At the PBEsol0 level, Ba2PoTe in P4/mmm shows a calculated band gap of 2.7 eV.

At the DFT-HSE06 level, BiSbTi₄O₁₁ in Cm, No. 8 shows a highest zone-centre vibration of the computed cell of 933.1 cm⁻¹.

At the DFT-HSE06 level, YMoN3 in Ama2 (-1.5% biaxial strain in the (010) plane) shows a calculated band gap of 1.9 eV.

At the PBEsol+DMFT level, the Hf-Mn-Au compound HfMnAu₄ in C2/m, No. 12 shows a largest lasting moment of a d shell in the paramagnet of 3.931 μB and a largest instantaneous moment of a d shell of 4.013 μB.